Computed values

B in place of Ge at the interface of GaAs on Ge(001), 1.55×10¹⁴ per cm² by DFT-r2SCAN => segregation energy from bulk Ge -0.05 eV
interstitial fluorine atom at the interface of In$_{0.5}$Ga$_{0.5}$As grown on (001)-oriented InP, 1.43×10¹⁴ per cm² by DFT-r2SCAN => segregation energy E$_{seg}$ from the InP interior -0.18 eV, segregation energy E$_{seg}$ from the In$_{0.5}$Ga$_{0.5}$As interior -0.22 eV, partitioning energy (bulk In$_{0.5}$Ga$_{0.5}$As minus bulk InP) 0.04 eV
Pt_W substitutional defect at the interface between WSi$_2$(110) and Si(001), 1.12×10¹⁴ per cm² by DFT-r2SCAN (remark: another sort of site lies lower; an idealized interface; this method failed its lab check) => segregation energy E$_{seg}$ from the WSi$_2$ interior -2.57 eV, ΔΦ$_{Bn}$ (doped − undoped) 0.03 eV
Se_As at the Pd(001)/GaAs(001) interface, 1.56×10¹⁴ per cm² by DFT-r2SCAN (remark: the reference site may not be converged; a lone dopant may differ; an idealized interface; this method failed its lab check on Si and Ge) => segregation energy E$_{seg}$ from the GaAs interior -1.08 eV
P in place of Ge at the interface of NiGe(001) on Ge(001), 1.03×10¹⁴ per cm² by DFT-r2SCAN (remark: the contact is strongly strained; the reference site may not be converged; an idealized interface; this method failed its lab check) => segregation energy from bulk Ge -1.11 eV, segregation energy E$_{seg}$ from the NiGe interior -0.26 eV, dopant energy difference (NiGe interior minus Ge interior) -0.85 eV
interfacial C_As in TiN(001)/In$_{0.5}$Ga$_{0.5}$As(001), 1.44×10¹⁴ per cm² by DFT-r2SCAN (remark: the reference site may not be converged; an idealized interface; this method failed its lab check on Si and Ge) => segregation energy E$_{seg}$ from the In$_{0.5}$Ga$_{0.5}$As interior -0.64 eV
substitutional Zr on the Ti site at the C49-TiSi$_2$(010)/Si(001) interface, 1.69×10¹⁴ per cm² by DFT-HSE06 (remark: the contact is strongly strained; an idealized interface; the same calculation in r2SCAN failed its lab check) => segregation energy from bulk C49-TiSi$_2$ -0.42 eV
B in place of Ge at the interface of GeO2 on Ge(001), 1.55×10¹⁴ per cm² by DFT-r2SCAN (remark: a lone dopant may differ; an idealized interface; this method failed its lab check) => segregation energy from bulk Ge -2.43 eV
hydrogen at an interfacial interstitial position in the WSi$_2$(110)/Si(111) contact, 0.49×10¹⁴ per cm² by DFT-r2SCAN (remark: another sort of site lies lower; a nearly equal site gives another shift; the contact is strongly strained; an idealized interface; this method failed its lab check) => segregation energy from bulk Si -1.34 eV, segregation energy E$_{seg}$ from the WSi$_2$ interior -1.22 eV
CoSi$_2$(110)/Si(110), O interstitial at the interface, 1.59×10¹⁴ per cm² by DFT-r2SCAN (remark: the contact is strongly strained; an idealized interface; this method failed its lab check) => segregation energy from bulk Si -0.07 eV, segregation energy E$_{seg}$ from the CoSi$_2$ interior -1.42 eV, dopant energy difference (CoSi$_2$ interior minus Si interior) 1.35 eV
Si(111)/PtSi(110) heterointerface with As atoms occupying Si sites, 1.3×10¹⁴ per cm² by DFT-r2SCAN (remark: a nearly equal site gives another shift; an idealized interface; this method failed its lab check) => segregation energy from bulk Si -0.46 eV, segregation energy E$_{seg}$ from the PtSi interior -1.10 eV, dopant energy difference (PtSi interior minus Si interior) 0.64 eV
TiN(001)/Si(001), O interstitial at the interface, 0.67×10¹⁴ per cm² by DFT-r2SCAN (remark: the contact is strongly strained; an idealized interface; this method failed its lab check) => segregation energy from bulk Si -1.63 eV, segregation energy E$_{seg}$ from the TiN interior -5.61 eV